Calculated properties

| formula | case | theory | remark | maximum of the total ionization cross section σ_ion(E) for electron collisions [Å²] | electron energy E_max at peak ionization cross section [eV] |
|---|---|---|---|---|---|
| gaseous Au(CO) | name: carbonylgold | binary-encounter-Bethe (BEB) theory on G0W0 levels//ωB97X-D3(BJ) | not checked against measurements | 9.83 | 80 |